Computed values

According to r²SCAN+rVV10, the band of the rock of NH2 bonded to Si (mixed with the bend of CH bonded to two C and Ru; 2 modes per cell) at the reacting site after the step N-H* + RuCp2 → N-Ru(C5H5)* + CpH on (0001)-oriented β-Si$_{3}$N$_{4}$ with 6.0 NH$_{2}$ and 6.0 NH surface species per nm² (1.5 nm² supercell) (remark: the product may have lower forms) has a participation of the named motion in the band of 63 %.
According to r²SCAN+rVV10, the band of the bend of OH bonded to Ga and In (the 3rd highest in wavenumber of 4 such; 2 modes per cell) at the reacting site before the step O-H* + O-AlCl2* → (O)2AlCl* + HCl (earlier: AlCl3 monomer binds at O-H and loses Cl as HCl) on amorphous InGaZnO$_{4}$ surface model (OH coverage = 6.9 nm⁻²) (1.2 nm² supercell) (remark: one small patch, and a learned potential made the glass; other bonds also changed, which the equation doesn't show) has a participation of the named motion in the band of 75 %.
According to r²SCAN+rVV10, the band of the bend of CH bonded to two C and Mg (mixed with the C-C stretch of CH bonded to two C and Mg; the highest in wavenumber of 4 such; 2 modes per cell) at the reacting site after the step O-SiMe3* + MgCp2 → O-Mg(C5H5)* + Si(C5H5)Me3 (earlier: SiMe3(NMe2) binds at O-H and loses NMe2 as HNMe2) on alpha-cristobalite SiO$_{2}$ (101) surface carrying 4.9 × 10¹⁴ single silanols/cm² (1.6 nm² supercell) (remark: the product may have lower forms) has a participation of the named motion in the band of 78 %.
According to r²SCAN+rVV10, the band of the rock of CH3 bonded to C (mixed with the wag of CH2 bonded to C and Zn; the 2nd highest in wavenumber of 3 such; one mode per cell) at the reacting site after the step ZnEt2 → ZnEt* + Et* on bare Ir(111) (1.0 nm² cell) (remark: noisy force constants; the product may have lower forms) has a participation of the named motion in the band of 48 %.
According to r²SCAN+rVV10, the band of the Hf-O stretch of OH bonded to Ga and Hf (mixed with the Ga-O stretch of OH bonded to Ga and Hf; one mode per cell) at the reacting site after the step O-H* + GaEt3 → O-GaEt2* + C2H6 on HfO$_{2}$($\bar{1}$11) (monoclinic, hydroxylated, terminal OH 2.3/nm², bridging OH 2.3/nm²) (1.3 nm² supercell) (remark: the product may have lower forms; less sure, as it couples to atoms that were held) has a participation of the named motion in the band of 46 %.
At the r²SCAN+rVV10 level, the band of the symmetric Mo-F stretch of F bonded to Mo (one mode per cell) at the reacting site after the step O-MoF5* + H2O → O-MoF4(OH)* + HF (earlier: MoF6 binds at O-H and loses F as HF) on hydroxylated (0001) surface of α-Al$_{2}$O$_{3}$ at a bridging OH coverage of 15.3 nm⁻² (1.4 nm² supercell) (remark: the product may have lower forms; less sure, as it couples to atoms that were held) shows a participation of the named motion in the band of 55 %.
According to r²SCAN+rVV10, the band of the bend of CH bonded to two C and Ru (mixed with the C-C stretch of CH bonded to two C and Ru; the highest in wavenumber of 6 such; 2 modes per cell) at the reacting site before the step C5H5* + H* → CpH (earlier: CpH dissociates at a bond to H) on bare Ru(0001) (1.0 nm² cell) has a participation of the named motion in the band of 55 %.
According to r²SCAN+rVV10, the band of the rock of CH3 bonded to N (mixed with the rock of CH3 bonded to C; the lower in wavenumber of 2 such; 2 modes per cell) at the reacting site after the step Ge-H* + Hf(NEtMe)4 → Ge-NEtMe* + HfH(NEtMe)3 on H–Ge(100)(2×1) with one Ge–H bond per dimer atom (1.3 nm² supercell) (remark: the product may have lower forms) has a participation of the named motion in the band of 54 %.